DFT results

At the r2SCAN+rVV10 level, MgEuBaSb₂ (space group Cmc2₁) shows a μ_Eu of 6.88 μ_B. According to r2SCAN+rVV10, MnCuCsSe₃ (space group P2₁/m) has a μ_Cu of -0.06 μ_B and a μ_Mn of 3.51 μ_B. According to r²SCAN, Cu₄Ni₁₅Fe (space group P4/mmm) has a μ_Fe of 3.13 μ_B. At the r2SCAN+rVV10 level, Np₂PaNa₃Se₆ (space group C2/m) shows a μ_Pa of 1.25 μ_B and a μ_Np of 3.81 μ_B.